First-principles data

Sn2Ge2AsS2Cl (space group Pm); rev-vdW-DF2; mean nearest-neighbour (NN) distance of tin for a coordination number of 3: 2.733 Å; mean nearest-neighbour (NN) distance of germanium for a coordination number of 3: 2.509 Å
C4GeSi2Sn3 (space group P1, #1); DFT-PBE; mean nearest-neighbour (NN) distance of tin for a coordination number of 3: 2.247 Å